DFT results

Within LDA, Rh10ZnCd [I4/mmm] (remark: doubtful: it includes the strain energy of another functional's geometry) is found to have an energy of mixing from Rh5Zn and Rh5Cd in the P4/mmm structure of 10.81 meV/atom.